Simulation summary

According to PBEsol, YBaTe2 [P4/mmm] has a θD from the mean sound velocity of 206.0 K. According to HISS, Sn2VTa [I4mm] (P = 1 GPa) has a calculated band gap of 0.00 eV. According to SevenNet-0 (machine-learned potential), NiAlP [P-6m2] has a formation energy from the elements of -0.39 eV per atom. At the PET-OMat-S (machine-learned potential) level, SnAg2Au3 [R32] shows a Voigt–Reuss–Hill shear modulus of 18.89 GPa, a VRH Young's modulus of 53.18 GPa, a C11 of 113.9 GPa, a C12 of 86.44 GPa, a C13 of 82.94 GPa and a C33 of 130.8 GPa. According to r2SCAN, ZnAgCu2 [Pm] has an aggregate compressional wave velocity VP of 4.434 km/s, a shear sound speed (polycrystalline) of 2.050 km/s and a θD from the mean sound velocity of 288.8 K. At the MS2 level, Ga3Au2Y [P6/mmm] (remark: doubtful: it includes the strain energy of another functional's geometry) shows a formation energy from the elements of -0.52 eV per atom. According to HISS, NiAl [R-3m] has a calculated band gap of 0.00 eV. In the lab, NiAl (CsCl structure, Pm-3m) shows a band gap of 0 eV (metallic, no gap). According to WC, SnPbAg2S2Se2 [C2] has a calculated minimum direct energy gap of 0.757 eV. According to PBEsol, Cu2Sr [P6/mmm] has a room-temperature resistivity of 7.5 uOhm cm. According to HSE06, Ti4Zn [I4/mmm] (+1.2% biaxial strain in the (100) plane) has a frequency of the lowest Γ-point optical mode (negative values denote imaginary frequencies) of 148.4 cm^-1. According to SevenNet-l3i5 (machine-learned potential), Li2AuHf [F-43m] (constrained to the HfAuZn2 lattice) has a frequency of the lowest Γ-point optical mode (negative values denote imaginary frequencies) of 98.56 cm^-1. At the LDA level, VRuCoSi3 [R3m] (at 3 GPa) shows a volume per atom of 13.5 Å³ per atom. At the rev-vdW-DF2 level, HfZrS4 [P-3m1] (1 + 1 superlattice) shows a calculated band gap of 0.78 eV. According to HISS, Cd2Si [Fm-3m] has a mean density of states in a window of roughly ±0.2 eV centred on EF of 0.140 states/eV per atom, a Voigt–Reuss–Hill shear modulus of 28.20 GPa, a VRH Young's modulus of 73.81 GPa, a C11 of 97.63 GPa, a C12 of 47.57 GPa and a C44 of 30.54 GPa. According to PBEsol, D03 Fe3Ga [Fm-3m] (at 6 GPa) (remark: without LO-TO splitting) has a highest phonon wavenumber at q = 0 (without LO–TO splitting) of 299 cm^-1. According to HSE06, TlBa2KI6 [R3] has a calculated minimum direct energy gap of 4.753 eV.